Computed values

crystal	symmetry	case	method	remark	result
GdMn<sub>2</sub>Si<sub>2</sub>	I4/mmm	(001)-plane biaxial strain: +1.6%	SevenNet-l3i5 (machine-learned potential)	-	energy relative to the unstrained cell 5.377 meV/atom; mean in-plane stress, positive in tension 3.331 GPa
Rb2MgCdF6	Fm-3m	-1% biaxial strain in the (001) plane	DFT-r2SCAN	-	energy relative to the unstrained cell 1.814 meV/atom; mean in-plane stress, positive in tension -1.585 GPa
Ba<sub>2</sub>La<sub>2</sub>Cu<sub>2</sub>Se<sub>3</sub>S<sub>3</sub>	Pm	under biaxial strain of +4.5% in the (001) plane, other dimensions fixed	DFT-r2SCAN	-	energy relative to the unstrained cell 35.94 meV/atom; mean in-plane stress, positive in tension 4.117 GPa
Ta<sub>2</sub>O<sub>5</sub>	C2/m	under uniaxial strain of -1.2% in the [100] direction	SevenNet-l3i5 (machine-learned potential)	doubtful: it relaxed to a cell whose proportions differ from the given one's by over 8%	energy relative to the unstrained cell 0.269 meV/atom; uniaxial stress, positive in tension -0.381 GPa
TiZrO4	C2/m	+3% uniaxial strain along [001]	PET-OMat-S (machine-learned potential)	-	energy relative to the unstrained cell 5.671 meV/atom; uniaxial stress, positive in tension 4.365 GPa
La2Au6Al	P-3m1	+1.6% uniaxial strain along [0001], other dimensions held	DFT-PBEsol	doubtful	energy relative to the unstrained cell 2.543 meV/atom
Hf<sub>2</sub>Mn<sub>3</sub>Fe	R-3m	(10-10)-plane biaxial strain: +2.25%	DFT-PBEsol	doubtful	energy relative to the unstrained cell 12.47 meV/atom
SnSi<sub>7</sub>C<sub>3</sub>Ge<sub>5</sub>	R3m	+2.25% [1-100]/[11-20] shear strain	DFT-HSE06	-	energy relative to the unstrained cell 1.783 meV/atom; shear stress 1.452 GPa
vacancy-ordered double perovskite Cs<sub>2</sub>PtI<sub>6</sub>	-	under biaxial strain of +1.5% in the (111) plane, other dimensions fixed	PET-MAD-S 1.6 (machine-learned potential)	-	energy relative to the unstrained cell 1.244 meV/atom; mean in-plane stress, positive in tension 0.302 GPa
Pt3S2Te2Se2	-	sheet, -1% biaxial strain in its plane	DFT-r2SCAN	-	energy relative to the unstrained cell 2.666 meV/atom; mean in-plane stress, positive in tension -1.051 N/m
Cd<sub>3</sub>Hg<sub>2</sub>S<sub>3</sub>Te<sub>2</sub>	I-4m2	under uniaxial strain of +2.4% in the [001] direction	DFT-r2SCAN	-	energy relative to the unstrained cell 1.143 meV/atom; uniaxial stress, positive in tension 0.575 GPa
Cd2Hg3S5	R3m	+1.2% uniaxial strain along [1-100]	SOGGA	-	energy relative to the unstrained cell 0.462 meV/atom; uniaxial stress, positive in tension 0.558 GPa
Nb3In	Pm-3n	-1% biaxial strain in the (001) plane	PET-OMAD-S (machine-learned potential)	-	energy relative to the unstrained cell 2.385 meV/atom; mean in-plane stress, positive in tension -2.165 GPa
Bi<sub>3</sub>SbS<sub>2</sub>Te<sub>4</sub>	R3m	(0001)-plane biaxial strain: -1.2%	r2SCAN+D3(BJ)	-	energy relative to the unstrained cell 2.383 meV/atom; mean in-plane stress, positive in tension -1.014 GPa
Rb2KAg3Sb2	R-3m	+1% biaxial strain in the (10-10) plane	PET-OMat-S (machine-learned potential)	-	energy relative to the unstrained cell 0.408 meV/atom; mean in-plane stress, positive in tension 0.193 GPa
AsTe2	C2/m	-3% uniaxial strain along [100]	rev-vdW-DF2	-	energy relative to the unstrained cell 4.290 meV/atom; uniaxial stress, positive in tension -1.426 GPa